Computed values

LuPd(100) (Pm-3m) on top of SiO2(100) (I-42d), coincidence cell 4 | r²SCAN+rVV10 | minimum interfacial distance: 2.14 Å
monolayer PtSeS stacked on monolayer WTeS | r²SCAN+rVV10 with HSE06 band edges (remark: this method failed a lab check: barrier for holes) | valence band step from PtSeS to WTeS: 0.677 eV
Ru(0001) on CaF2(110) (fluorite structure) | r²SCAN+rVV10 | separation between the metal and substrate slabs: 2.32 Å
P4/nmm BaZrN2(001) on P42/nmc HfO2(001) | r²SCAN+rVV10 with HSE06 band edges | valence band step from HfO2 to BaZrN2: 5.12 eV | conduction band step from HfO2 to BaZrN2: 0.803 eV
ZrTe(11-20) (P-6m2) on top of ZnSiO3(110) (C2/c), coincidence cell 2 | r²SCAN+rVV10 (remark: this method failed a lab check: work of separation) | ideal work of separation: 1.23 J m-2
V3Si(100) (Pm-3n) on top of Ba5Sb4(100) (Cmce) | r²SCAN+rVV10 (remark: this method failed a lab check: work of separation) | ideal work of separation: 1.87 J m-2
Pnma Cr3C2(101) on C2/m BiS2(10-1) | r²SCAN+rVV10 with HSE06 band edges (remark: this method failed a lab check: a barrier's change between two metals on one substrate) | Schottky barrier to the valence band: 1.13 eV
Rb2O(111) (Fm-3m) on top of MgPSe3(0001) (R-3) | r²SCAN+rVV10 | ideal work of separation: 0.330 J m-2 | minimum interfacial distance: 3.30 Å | interface dipole: -3.07 eV
single-layer ZrS3/Zr(10-10) | r²SCAN+rVV10 (remark: the sheet didn't stay whole) | unrelaxed work of separation W_sep: 7.34 J m-2 | sheet-to-surface distance: 1.29 Å | work function Φ of the contact: 3.65 eV | change in vacuum level upon adsorption of the 2D material: 0.911 eV
AlTi4N3(0001) (P6_3/mmc) on top of Te4O9(0001) (R-3) | r²SCAN+rVV10 | interface dipole: 0.0158 eV
Pt3Ge2(001) (Pnma) on top of FeP2(010) (Pnnm) | r²SCAN+rVV10 (remark: this method failed a lab check: work of separation) | ideal work of separation: 1.83 J m-2
Bi2In4S9(001) (P2_1/m)/KLaO2(10-14) (R-3m) junction | r²SCAN+rVV10 with HSE06 band edges | valence band step from KLaO2 to Bi2In4S9: 0.456 eV | conduction band step from KLaO2 to Bi2In4S9: -2.37 eV
single-layer PtSe2/Ru(10-11) | r²SCAN+rVV10 (remark: the sheet didn't stay whole) | unrelaxed work of separation W_sep: 2.15 J m-2 | sheet-to-surface distance: 2.02 Å | work function Φ of the contact: 5.04 eV | change in vacuum level upon adsorption of the 2D material: 0.0358 eV
I41/amd Sn(110) on P-1 HfZrO4(110) [baddeleyite (110)], fit 2 | r²SCAN+rVV10 with HSE06 band edges (remark: this method failed a lab check: a barrier's change between two metals on one substrate) | Schottky barrier to the conduction band: 1.87 eV | Schottky barrier to the valence band: 3.50 eV
Fm-3m Al(110) on Cmcm KCuO2(110) | r²SCAN+rVV10 (remark: this method failed a lab check: work of separation) | ideal work of separation: 0.913 J m-2
Imma Zn2SnO4(101) [spinel (111)] on R3m MoS2(0001) | r²SCAN+rVV10 | ideal work of separation: 0.442 J m-2 | minimum interfacial distance: 2.49 Å | interface dipole: 1.88 eV